When Sr$_2$Ge (space group Fm$\bar{3}$m, cubic) is calculated with r²SCAN, the Fröhlich polaron constant α of conduction electrons is 0.860, the electron polaron binding energy is 17 meV, the e⁻ polaron eff. mass is 0.70 m₀, the Fröhlich polaron coupling constant for holes is 1.13, the binding energy of the hole polaron is 23 meV and the polaronic hole mass is 1.5 m₀.